Computed values

a single Pd adatom at a B step (with a triangular microfacet) of Au(111) | r2SCAN+rVV10 | d(Au)_min at the bottom of the step 2.59 Å | net Bader charge at the bottom of the step 0.06 e | magnitude of the Hirshfeld spin moment at the step's foot 0.00 μ_B